Simulation summary

We ran HSE06 on r2SCAN geometries on an O atom (bonded to 3 In; 3.25 Å from the defect) at interstitial H (charge -1; as a hydroxyl; nearest metals Ga at 2.4 Å, Zn at 2.5 Å, In at 3.1 Å, Ga at 3.4 Å and Zn at 3.6 Å) in amorphous InGaZnO4 of low density (5.53 g/cm³) (remark: such values missed their lab check; a learned potential made the glass; metals trap two of the electrons, and in HSE06 such forms are almost never as stable as charge +1; includes a lasting rearrangement of the glass; the sign means little, as η is near 1) and found that its quadrupole coupling C_Q of ¹⁷O is 3.67 MHz.
We ran transition-state theory on ωB97M-V//r2SCAN+rVV10 on H2 adsorbed on methylated amorphous SiO2 (a model of SiOCH), with 2.8 Si-CH3 and 1.4 OH per nm², carrying the product of O-H* + Ru(C6H6)(chd) → O-Ru(C6H6)(chd·H)* (1.45 nm² cell, gas at 10 Pa) (remark: not checked against measurements; one patch of a glass that a learned potential made; the slab may have a lower form) and found that its log10 of the equilibrium fractional coverage by the intact molecule, ignoring reactions (250 °C) is -7.7.